{"formula": "amorphous In-Zn-O with In:Zn = 1:3", "case": "In atom (with a share of the trapped electrons; neighbours O at 2.12, 2.16 and 2.18 Å; H at 2.01 Å; nearest metal Zn at 2.68 Å; 1.53 Å from the defect) at an O vacancy holding one H (charge -1; as H on metal; the missing O was bonded to 1 In and 3 Zn; nearest metals In at 1.5 Å, Zn at 1.8 Å, Zn at 1.9 Å, Zn at 2.2 Å and In at 3.3 Å)", "xc": "r2SCAN meta-GGA", "remark": "such values missed their lab check, which had only other elements; a learned potential made the glass; it may ionize in a larger cell; metals trap two of the electrons, and in HSE06 such forms are almost never as stable as charge +1", "C_Q (e²qQ/h) of ¹¹⁵In [MHz]": 73, "quadrupolar asymmetry parameter ηQ": 0.53}
{"formula": "the gas-phase dissociation SbH(tBu)2⁻ → Sb(tBu)2 + H⁻", "xc": "ωB97M-V//ωB97X-D3(BJ)", "remark": "not checked against measurements; the ion is at best metastable", "dissociation energy at 0 K [eV]": 1.65}